r2SCAN+rVV10 gives Cd3MgZn2Te6 (P31m) (remark: doubtful: it includes the strain energy of another functional's geometry) an energy of mixing from CdZnTe2 and CdMgTe2 in the P3m1 structure of -0.393 meV/atom.